First-principles data

Formula; Symmetry; Case; Theory; Energy of formation [eV]
TaTiSi₄; F222; neutral Ti antisite on the Ta site (TiTa), 36 atoms per supercell, pure elements as reference; GGA-PBEsol; -0.4